Simulation summary

- AgAuF$_{7}$ in Imma: DFT (PBE) formation energy -1.00 eV atom⁻¹
- Cs$_{2}$BaVBr$_{6}$ in P2$_{1}$/c: DFT (PBE) formation energy -1.63 eV atom⁻¹